- As3Cu4Mg4P [I4mm, no. 107]: DFT (PBEsol) average volume per atom 15.9 Å³/atom
- Ag2GaInSe4 [I-42m, no. 121]: r2SCAN meta-GGA E_form -0.52 eV/atom
- HgGaSeI [P3m1]: PBEsol+D4 max. Γ phonon freq. (computed cell) 266.1 1/cm
- Al3CoTi2 [R-3m, no. 166]: HSE06 hybrid DFT c33 305.4 GPa, c44 111.2 GPa, Poisson's ratio from the Hill-averaged bulk and shear moduli 0.221, longitudinal acoustic velocity (polycrystalline average) 7.868 km s⁻¹, transverse elastic wave velocity in the polycrystal 4.707 km s⁻¹, θD^el 636.2 K
- barium metaniobate (BaNb2O6) [Pbam, no. 55]: HISS conduction-band effective mass 0.93 mₑ
- Ag2HfLiNaS4 [P-42m, no. 111]: SCAN computed band gap Eg 2.12 eV
- Al3Nb2Pt [Cmmm, no. 65], (001) biaxial strain, ε = +1%: HSE06 hybrid DFT computed band gap Eg 0.00 eV
- Cd2SSe [I-42d]: Stillinger-Weber (force field) energy per atom referenced to the P-4m2 structure -1.72 meV per atom
- NY3Zn [Pm-3m, no. 221]: DFT (PBEsol) B0 89 GPa
- Sb2Te2O7 [C2/m]: HSE06 hybrid DFT computed band gap Eg 3.61 eV
- MnNiPdS6 [P312]: r²SCAN+rVV10 (remark: not the ground state) E_form -0.52 eV/atom
- MgMoTi2 [P4/mmm, no. 123]: LDA (VWN)+SOC DOS within ~0.2 eV of EF 1.089 states/eV per atom, avg. Fermi velocity vF 2.526 10⁵ m/s
- AuS [C2/m]: MS1 computed direct band gap 1.705 eV
- AlB4P5 [R3m]: MGGAC computed direct band gap 1.902 eV
- AuSbSn [P4/nmm, no. 129]: DFT-LDA DOS within ~0.2 eV of EF 0.484 states/eV per atom
- ordered Mg0.5Zn0.5Te [I-42d, no. 122], +1% (110) biaxial strain, out-of-plane dimension fixed: PET-OMAD-S (machine-learned potential) (remark: without LO-TO splitting) maximum zone-center phonon frequency (no LO-TO splitting) 247 1/cm
- Sn3TaSe6Te2 [P2/m]: HSE06 hybrid DFT computed band gap Eg 0.00 eV
- BaCa2Mg [Fm-3m, no. 225]: PET-OMat-S (machine-learned potential) Voigt–Reuss–Hill shear modulus 7.25 GPa, Hill Young's modulus EH 19.22 GPa, c11 22.13 GPa, c12 16.34 GPa, c44 13.17 GPa, Poisson's ratio from the Hill-averaged bulk and shear moduli 0.325
- BaCuIn3 [Pm-3m, no. 221]: SOGGA wavenumber of the lowest-lying optical phonon at the Brillouin zone centre (negative if imaginary) -52.44 1/cm
- Ge3PbSi3Sn [Pm, no. 6], (001) biaxial strain, ε = +1%: OFR2 DOS within ~0.2 eV of EF 0.046 states/eV per atom
- Mo3NbS2Se6 [P3m1, no. 156]: DFT-LDA average volume per atom 19.1 Å³/atom
- Rb2InScS4 [P-3m1]: DFT (PBEsol) conduction-band effective mass 0.88 mₑ
- BaInMgPt2 [I-4m2, no. 119], keeping the BaMgPt2Al lattice: r2SCAN meta-GGA DOS within ~0.2 eV of EF 0.438 states/eV per atom, polarization-averaged intraband plasma energy 4.829 eV, in-plane Drude plasma frequency 4.907 eV, intraband plasma frequency ωp (E ∥ c) 4.671 eV, orientation-averaged ρλ product 14.64 10⁻¹⁶ Ω m², basal-plane resistivity scaling figure of merit (ρ0λ) 13.63 10⁻¹⁶ Ω m²
- KLi2O4V [I-42m, no. 121]: BLYP (remark: doubtful: it includes the strain energy of another functional's geometry) E_form -2.44 eV/atom
- KAgO2 [C2/c]: DFT-LDA (remark: doubtful: it includes the strain energy of another functional's geometry) E_form -0.90 eV/atom
- MnPSe4 [P-1, no. 2]: rVV10 total magnetic moment per atom 0.37 μB per atom
- ordered Hf0.5Ti0.5O2 [I4_1md, no. 109], uniaxial strain ∥ [001]: +3.6%: DFT (PBEsol) average volume per atom 11.5 Å³/atom
- CHf3N3Ta [P3m1, no. 156]: HSE06 hybrid DFT DOS within ~0.2 eV of EF 0.205 states/eV per atom
- BiO11SbTi4 [Cm, no. 8]: DFT (PBEsol) orientationally averaged effective hole mass (harmonic average) 2.024 mₑ, max. Γ phonon freq. (computed cell) 894.7 1/cm
- MgZrCuAg [F-43m]: DFT (PBEsol) (remark: without LO-TO splitting) maximum zone-center phonon frequency (no LO-TO splitting) 256 1/cm
- BaLa [Cmmm]: r²SCAN+D3(BJ) average volume per atom 46.3 Å³/atom
- Ba2GaO6Ta [Fm-3m, no. 225], keeping the Ba2InTaO6 lattice: r2SCAN meta-GGA (remark: doubtful: two programs disagree under PBEsol) ε(0) 458.9